First-principles data

Q: What does r2SCAN give for cubic TaMnFeSi (#216)?
A: The formation energy is -0.31 eV/atom.

Q: What does r2SCAN give for MgZn2O3 (Cmc21)?
A: The formation energy is -2.05 eV/atom.

Q: What does r2SCAN give for trigonal Ti7V2PbSnC8 (#156)?
A: The formation energy is -0.75 eV/atom.

Q: What does r2SCAN give for Mg2Zr2C (P-3m1)?
A: The formation energy is -0.45 eV/atom.

Task: estimate the r2SCAN result for cubic LaCu3Ti4O12 (#204).
Answer: formation energy -2.67 eV/atom

Task: estimate the HSE06+D3 result for triclinic IrRe7Te8Se8Cl32 (#1).
Answer: formation energy -0.64 eV/atom

Q: What does r2SCAN give for Zr2Ag2Al (I4/mmm)?
A: The formation energy is -0.24 eV/atom.

Task: estimate the r2SCAN+rVV10 result for orthorhombic AlGe2As (#17).
Answer: formation energy -0.13 eV/atom

Task: estimate the PBE0 result for tetragonal K3Ta(O2)4 (#121).
Answer: formation energy -1.45 eV/atom

Q: What does r2SCAN give for tetragonal Ta9S5 (#129)?
A: The formation energy is -0.69 eV/atom.

Task: estimate the r2SCAN result for trigonal CoNiGa3 (#156).
Answer: formation energy -0.30 eV/atom

Task: estimate the r2SCAN result for tetragonal ordered In0.5Ga0.25Al0.25P (#112).
Answer: formation energy -0.49 eV/atom

Q: What does r2SCAN give for Ta3AlN (Cmcm)?
A: The formation energy is -0.69 eV/atom.

Q: What does r2SCAN+rVV10 give for anatase TiO2 (I41/amd)?
A: The formation energy is -3.37 eV/atom.
Experimentally, it has a formation enthalpy of -939.7 kJ/mol (anatase, 298 K).

Task: estimate the r2SCAN result for valentinite (Sb2O3).
Answer: formation energy -1.40 eV/atom
Experiment gives it a formation enthalpy of -1417 kJ/mol for Sb4O6 (orthorhombic, single crystal, 298 K).

Task: estimate the r2SCAN result for KMn4Se8 (R-3m).
Answer: formation energy -0.69 eV/atom

Q: What does r2SCAN+rVV10 give for hexagonal CsNi12Ge4Te8 (#187)?
A: The formation energy is -0.29 eV/atom.

Q: What does r2SCAN give for rhombohedral Ni3Zr8IrN8Se8 (#166)?
A: The formation energy is -1.40 eV/atom.

Task: estimate the r2SCAN+rVV10 result for monoclinic TaS3 (#11) (no spin).
Answer: formation energy -0.96 eV/atom

Task: estimate the r2SCAN result for monoclinic WMo35N19 (#8).
Answer: formation energy -0.35 eV/atom

Q: What does r2SCAN give for monoclinic Sc2Zr3WN6 (#12)?
A: The formation energy is -1.73 eV/atom.

Q: What does r2SCAN give for orthorhombic Ru3IrTe8 (#62)?
A: The formation energy is -0.38 eV/atom.

Task: estimate the HSE06 result for orthorhombic SnSi2O5 (#52).
Answer: formation energy -2.41 eV/atom

Task: estimate the r2SCAN result for NaMg2Zr2TaN6 (Fddd).
Answer: formation energy -1.41 eV/atom